[DFT (PBE)] Zn3SeS2 (Imm2): energy of mixing from ZnSe and ZnS in the F-43m structure = 6.434 meV/atom
[Stillinger-Weber (force field)] Zn3Se2S (Imm2): energy of mixing from ZnSe and ZnS in the F-43m structure = 5.876 meV/atom
[PBE+U] Zn4Se3S (P-43m) (remark: doubtful: it includes the strain energy of another functional's geometry): energy of mixing from ZnSe and ZnS in the F-43m structure = 6.893 meV/atom